Simulation summary

compound	space group	theory	remark	formation enthalpy [eV per atom]
Hg3Se2Te	Imm2	HSE06	-	-0.3
HgBeS2	Cm	r²SCAN+rVV10	-	-0.7
YIn3N4	P-43m	r²SCAN	-	-0.5
LaRuIrP2	I-4m2	vdW-DF-cx	-	-1.0
In2Sb	P6_3/mmc	HSE06	-	0.0
NaFeO6Cl	P312	r²SCAN+rVV10	-	-0.6
LaSeO	Cmce	HSE06	-	-2.7
YTiSe	P4/nmm	HSE06	-	-1.2
Rb2PoBr6	I4/m	r²SCAN	-	-1.4
RbMgP3O6	R3	r²SCAN	-	-2.1
LaLuS3	Pnma	MACE-MPA-0 (machine-learned potential)	-	-2.2
Ag2CuSiSSe3	Cm	BEEF-vdW	-	-0.2
Pb2HgSe2Te	P-3m1	r²SCAN-L	-	-0.4
TiCr3	Immm	r²SCAN+rVV10	-	0.2
ordered Pt4CuZn0.5Hg0.5	I4/mmm	MACE-MPA-0 (machine-learned potential)	-	-0.1
SnC7Si4	P1	WC	doubtful: it includes the strain energy of another functional's geometry	0.6